Computed values

Calculations on orthorhombic CdZn₄Se₄Te (Imm2, orthorhombic) with PET-MAD-S 1.6 (machine-learned potential) yield a Voigt–Reuss–Hill shear modulus of 24.68 GPa, a Young's modulus E in the Hill approximation of 64.33 GPa, a polycrystalline Poisson's ratio ν (Hill average) of 0.303, an isotropic aggregate V_P of 4.010 km s⁻¹, a v_t (polycrystal) of 2.130 km s⁻¹ and a Debye temperature derived from elastic moduli of 242.5 K.